First-principles data

When an O atom (bonded to 3 In; 2.58 Å from the defect) at an O vacancy holding two H (charge 0; as two H on metals; the missing O was bonded to 4 In; nearest metals In at 1.9 Å, In at 2.1 Å, In at 2.4 Å, In at 2.6 Å and In at 3.4 Å) in amorphous indium zinc oxide with an atomic In:Zn ratio of 2:1 is calculated with LAK on r2SCAN geometries (remark: such values missed their lab check; a learned potential made the glass), the ¹⁷O quadrupole coupling constant (C_Q) is 4.05 MHz.